Computed values

gaseous LaH2(NH2), name: amidodihydridolanthanum
functional: G0W0@ωB97X-D3(BJ)//ωB97X-D3(BJ)
remark: not checked against measurements
electron binding energy of occupied level 7, numbered downward from the highest with degenerate levels taken together: 25.7 eV
electron binding energy of occupied level 8, numbered downward from the highest with degenerate levels taken together: 26.6 eV

gaseous GeH2(vinyl), name: dihydrido(vinyl)germanium
functional: G0W0@ωB97X-D3(BJ)//ωB97X-D3(BJ)
remark: not checked against measurements
electron binding energy of occupied level 7, numbered downward from the highest with degenerate levels taken together: 14.3 eV
electron binding energy of occupied level 8, numbered downward from the highest with degenerate levels taken together: 15.7 eV
electron binding energy of occupied level 9, numbered downward from the highest with degenerate levels taken together: 17.3 eV
electron binding energy of occupied level 10, numbered downward from the highest with degenerate levels taken together: 17.8 eV
electron binding energy of occupied level 11, numbered downward from the highest with degenerate levels taken together: 19.4 eV
electron binding energy of occupied level 12, numbered downward from the highest with degenerate levels taken together: 19.6 eV

gaseous OF, name: oxygen monofluoride
functional: G0W0@ωB97X-D3(BJ)//ωB97X-D3(BJ)
remark: not checked against measurements
electron binding energy of occupied level 7, numbered downward from the highest with degenerate levels taken together: 20.1 eV
electron binding energy of occupied level 8, numbered downward from the highest with degenerate levels taken together: 29.5 eV
electron binding energy of occupied level 9, numbered downward from the highest with degenerate levels taken together: 31.2 eV
electron binding energy of occupied level 11, numbered downward from the highest with degenerate levels taken together: 41.3 eV

gaseous PdBr2, name: palladium dibromide
functional: G0W0@ωB97X-D3(BJ)//ωB97X-D3(BJ)
remark: not checked against measurements
electron binding energy of occupied level 7, numbered downward from the highest with degenerate levels taken together: 13.0 eV
electron binding energy of occupied level 8, numbered downward from the highest with degenerate levels taken together: 13.1 eV
electron binding energy of occupied level 9, numbered downward from the highest with degenerate levels taken together: 23.8 eV